Calculated properties

[rev-vdW-DF2] (101) surface of α-cristobalite SiO2 with 4.9 Q³ silanols/nm², band of the bend of OH bonded to Ru (one mode per cell) at the reacting site after the step O-Ru(C5H5)* + H2O + H2O → O-Ru(OH)* + CpH + H2O (earlier: RuCp2 binds at O-H and loses Cp as CpH), 1.6 nm² cell (remark: such values missed their lab check in r2SCAN+rVV10; the product may have lower forms): harm. freq. = 582 cm^-1